Calculated properties

DFT-PBE predicts that a neutral Ni-on-Ta antisite in TaNiSi (F-43m) (24-atom cell, from the pure elements) (remark: doubtful: it includes the strain energy of another functional's geometry) has a formation energy E$_{f}$ of -0.52 eV.